Simulation summary

RPBE//rev-vdW-DF2 run on elementary step OCHCHCO* + * → OCCHCO* + H* on Rh(100) finished: activation energy from the adsorbed reactant = 0.47 eV, saddle-point energy with respect to the gaseous reactant = -0.83 eV
r²SCAN+rVV10//rev-vdW-DF2 run on the reaction ZnI* → Zn* + I* on Mo(110) (remark: the same calculation in rev-vdW-DF2 missed its lab check; a bond is so stretched that an adsorbate may be little more than its pieces) finished: activation energy from the adsorbed reactant = 0.03 eV
RPBE//rev-vdW-DF2 run on NH₃(ads) → NH₂(ads) + H(ads) on Ru(0001) at a C₂H₅ precoverage of 5.9 nm⁻², supercell area of 1.02 nm² (remark: the reactant is unbound in this method, so this means little) finished: activation energy from the adsorbed reactant = 1.34 eV
rev-vdW-DF2 run on Ta(CO)₃* → Ta(CO)₂* + CO* on the N-terminated ε-TaN(101̄1) surface (remark: this method missed its lab check) finished: activation energy from the adsorbed reactant = 0.35 eV
rev-vdW-DF2 run on SiH₂Cl₂(ad) → SiH₂Cl(ad) + Cl(ad) on Co/Si-terminated CoSi(100) precovered with PF₃ at 4.3 × 10¹⁴ cm⁻², supercell area of 1.17 nm² (remark: this method missed its lab check on clean surfaces' barriers; the barrier may be too low, as DFT didn't follow the whole path) finished: activation energy from the adsorbed reactant = 0.78 eV, Ea,rev (from separately adsorbed products) = 1.10 eV, saddle-point energy with respect to the gaseous reactant = -0.10 eV, ΔEa,app (covered − clean), with gas-phase reference states = 1.14 eV
rev-vdW-DF2 run on reaction Al(dmap)(CH3)2* → Al(CH3)2* + dmap* on Al/Ni-terminated NiAl(110) precovered with 2.4 dmap per nm², 1.64 nm² cell, dmap: 1-dimethylamino-2-propoxide (remark: this method missed its lab check on clean surfaces' barriers; the layer has a lower arrangement that the search missed; the layer rearranges into a higher form than its reference, and a lower one may exist) finished: activation energy from the adsorbed reactant = 1.80 eV, saddle-point energy with respect to the gaseous reactant = 1.27 eV
optB88-vdW//rev-vdW-DF2 run on the reaction cyclo[CH(SiI)CHCHCHCH]* → cyclo[CH(Si)CHCHCHCH]* + I* on Sc/Si-terminated ScSi(010) (axes c < a < b) (remark: the same calculation in rev-vdW-DF2 missed its lab check) finished: activation energy from the adsorbed reactant = 0.06 eV
optB88-vdW//rev-vdW-DF2 run on scission of surface-bound CH₃OH into surface-bound CH₃ and OH on Ir(111) predosed with Cl to 7.8 atoms/nm², supercell area of 1.03 nm² (remark: the same calculation in rev-vdW-DF2 missed its lab check on clean surfaces' barriers; the layer rearranges into a higher form than its reference, and a lower one may exist; the search may have missed a lower arrangement of the layer; a lower path, on which other bonds change too, may exist) finished: activation energy from the adsorbed reactant = 2.66 eV, Ea,rev (from separately adsorbed products) = 2.03 eV
r²SCAN+rVV10//rev-vdW-DF2 run on the reaction SiH3* → SiH2* + H* on Si-terminated IrSi(011) (axes b < a < c) precovered with 15.3 Si per nm², 1.57 nm² cell (remark: the same calculation in rev-vdW-DF2 missed its lab check on clean surfaces' barriers; the layer is metastable) finished: activation energy from the adsorbed reactant = 0.96 eV
RPBE//rev-vdW-DF2 run on scission of CH₂NH₂* into CH₂* and NH₂* on Al-terminated ZrAl₃ (110) in the D0₂₃ (ZrAl3-type) structure finished: activation energy from the adsorbed reactant = 1.62 eV
r²SCAN+rVV10//rev-vdW-DF2 run on reaction CoF* → Co* + F* on the Co/Si-terminated CoSi₂(110) surface (remark: the same calculation in rev-vdW-DF2 missed its lab check) finished: activation energy from the adsorbed reactant = 0.82 eV
rev-vdW-DF2 run on the reaction AlH(CH3)2* → AlH(CH3)* + CH3* on Al/Sc-terminated Al3Sc(111) precovered with 3.0 (Cp) per nm², 2.03 nm² cell (remark: this method missed its lab check on clean surfaces' barriers; the surface itself rearranges; may include a further rebuilding of the surface) finished: activation energy from the adsorbed reactant = 0.69 eV, Ea,rev (from separately adsorbed products) = 0.94 eV, saddle-point energy with respect to the gaseous reactant = -0.59 eV
r²SCAN+rVV10//rev-vdW-DF2 run on the reaction CH2NH* → CH2N* + H* on Si/Ti-terminated Ti5Si3(0001) (remark: the same calculation in rev-vdW-DF2 missed its lab check; run without spin, with rev-vdW-DF2's change with spin added; the program warned about an electronic state) finished: activation energy from the adsorbed reactant = 0.60 eV, saddle-point energy with respect to the gaseous reactant = -2.40 eV
RPBE//rev-vdW-DF2 run on CH₂C(CH)NH₂* → CH₂C(CH)NH* + H* on Al/Cu-terminated θ-CuAl₂(101) (remark: the surface itself rearranges) finished: activation energy from the adsorbed reactant = 1.56 eV
r²SCAN+rVV10//rev-vdW-DF2 run on the reaction CHNC* → CH* + CN* on Al/Ru-terminated RuAl(110) (remark: the same calculation in rev-vdW-DF2 missed its lab check; the slab's lower magnetic state isn't used) finished: activation energy from the adsorbed reactant = 0.24 eV
r²SCAN+rVV10//rev-vdW-DF2 run on elementary step Si₂H₆(ads) → SiH₃SiH₂(ads) + H(ads) on CH₂CHCH₂-precovered (2.9 nm⁻²) δ-Ni₂Si(100) with Ni termination, indexed in the b < a < c setting, supercell area of 1.05 nm² (remark: the same calculation in rev-vdW-DF2 missed its lab check on clean surfaces' barriers; the layer rearranges into a higher form than its reference, and a lower one may exist; it may split as it lands) finished: activation energy from the adsorbed reactant = 0.03 eV
optB88-vdW//rev-vdW-DF2 run on the reaction RhCl(CO)2* → Rh(CO)2* + Cl* on Al/Rh-terminated RhAl(110) precovered with 3.0 CH3CH(CH2)CH3 per nm², 1.01 nm² cell (remark: the same calculation in rev-vdW-DF2 missed its lab check on clean surfaces' barriers) finished: activation energy from the adsorbed reactant = 0.02 eV, saddle-point energy with respect to the gaseous reactant = -3.13 eV
RPBE//rev-vdW-DF2 run on the reaction Pt(cyclo[C(CH2)CHCHCHCH])* → Pt* + cyclo[C(CH2)CHCHCHCH]* on Pt(111) (remark: an adsorbate's ring lies on the surface, and has nearly left its metal) finished: activation energy from the adsorbed reactant = 0.57 eV
optB88-vdW//rev-vdW-DF2 run on SiH₃N(CH₃)₂* dissociation to SiH₂N(CH₃)₂* + H* on the (101̄2) face of Si-terminated TaSi₂ carrying 7.9 CH₃ per nm², supercell area of 1.53 nm² (remark: the same calculation in rev-vdW-DF2 missed its lab check on clean surfaces' barriers; the surface itself rearranges; an adsorbed state may be short-lived; it may split as it lands; the layer has a lower arrangement that the search missed) finished: activation energy from the adsorbed reactant = 1.07 eV
r²SCAN+rVV10//rev-vdW-DF2 run on the reaction Si3H8* → SiH3SiHSiH3* + H* on Ru/Si-terminated CsCl-type RuSi(110) precovered with 14.4 Si per nm², 0.97 nm² cell (remark: the same calculation in rev-vdW-DF2 missed its lab check on clean surfaces' barriers; the surface itself rearranges) finished: activation energy from the adsorbed reactant = 0.67 eV, Ea,rev (from separately adsorbed products) = 1.13 eV, saddle-point energy with respect to the gaseous reactant = 0.16 eV
rev-vdW-DF2 run on reaction CH₂OH* → CH₂* + OH* on Al/Cu-terminated η2-CuAl(001) (axes b < c < a) (remark: this method missed its lab check) finished: activation energy from the adsorbed reactant = 0.70 eV
optB88-vdW//rev-vdW-DF2 run on reaction EtCpH* → (EtCp)* + H* on Ni/Si-terminated NiSi(111) precovered with 1.9 (EtCp) per nm², 1.54 nm² cell, EtCpH: 1-ethylcyclopentadiene (remark: the same calculation in rev-vdW-DF2 missed its lab check on clean surfaces' barriers) finished: activation energy from the adsorbed reactant = 0.57 eV, Ea,rev (from separately adsorbed products) = 1.23 eV
r²SCAN+rVV10//rev-vdW-DF2 run on the reaction Hf(NH3)F* → Hf(NH3)* + F* on Hf/N-terminated HfN(100) (remark: the same calculation in rev-vdW-DF2 missed its lab check) finished: activation energy from the adsorbed reactant = 0.94 eV
optB88-vdW//rev-vdW-DF2 run on dissociation of adsorbed SiH₃Cl into adsorbed SiH₂Cl and H on O-covered, Si-terminated tetragonal WSi₂(112) (12.9 O nm⁻²), supercell area of 1.24 nm² (remark: the same calculation in rev-vdW-DF2 missed its lab check on clean surfaces' barriers; the surface itself rearranges; it may split as it lands; may include a further rebuilding of the surface) finished: activation energy from the adsorbed reactant = 1.30 eV
RPBE//rev-vdW-DF2 run on the reaction Si2H6* → SiH3SiH2* + H* on Si-terminated PtSi(011) (axes b < a < c) precovered with 6.3 Cl per nm², 1.58 nm² cell (remark: the reactant is unbound in this method, so this means little) finished: activation energy from the adsorbed reactant = 1.23 eV
optB88-vdW//rev-vdW-DF2 run on elementary step SiH₄* → SiH₃* + H* on the Cl-precovered (8.8 per nm²) Si-terminated RhSi(011) surface of MnP type, axes b < a < c, supercell area of 1.58 nm² (remark: the same calculation in rev-vdW-DF2 missed its lab check on clean surfaces' barriers; the saddle is mainly another motion than the bond's breaking) finished: activation energy from the adsorbed reactant = 0.41 eV, Ea,rev (from separately adsorbed products) = 1.14 eV
optB88-vdW//rev-vdW-DF2 run on reaction Al(iPr-amd)I* → Al(iPr-amd)* + I* on Al-terminated Ni2Al3(10-11), iPr-amd: N,N'-diisopropylacetamidinate (remark: the same calculation in rev-vdW-DF2 missed its lab check) finished: activation energy from the adsorbed reactant = 0.52 eV
RPBE//rev-vdW-DF2 run on reaction Ti(CH3)Cp2* → Ti(CH3)(Cp)* + (Cp)* on Si-terminated TiSi(210) (axes b < c < a) (remark: the barrier may be too low, as DFT didn't follow the whole path) finished: activation energy from the adsorbed reactant = 0.62 eV
r²SCAN+rVV10//rev-vdW-DF2 run on step OH* → H* + O* on HfSi(210) (Si termination, axes b < c < a) (remark: the same calculation in rev-vdW-DF2 missed its lab check) finished: activation energy from the adsorbed reactant = 1.20 eV
optB88-vdW//rev-vdW-DF2 run on the reaction Ni(CH2CHCH2)(Cp)* → Ni(CH2CCH2)(Cp)* + H* on Si-terminated NiSi2(111) precovered with 7.8 Cl per nm², 1.15 nm² cell (remark: the same calculation in rev-vdW-DF2 missed its lab check on clean surfaces' barriers; the surface itself rearranges; the layer rearranges into a higher form than its reference, and a lower one may exist) finished: activation energy from the adsorbed reactant = 3.09 eV, saddle-point energy with respect to the gaseous reactant = 2.25 eV
RPBE//rev-vdW-DF2 run on dissociation of adsorbed SiH₂Br into SiH₂* and Br* on Si-terminated Mo₅Si₃(110) finished: activation energy from the adsorbed reactant = 0.89 eV
rev-vdW-DF2 run on the reaction Ti(N(CH3)2)2Cl2* → Ti(N(CH3)2)Cl2* + N(CH3)2* on Si-terminated C54-TiSi2(111) precovered with 8.8 Si per nm², 1.36 nm² cell (remark: this method missed its lab check on clean surfaces' barriers; DFT didn't follow the whole path) finished: activation energy from the adsorbed reactant = 0.27 eV, saddle-point energy with respect to the gaseous reactant = -0.59 eV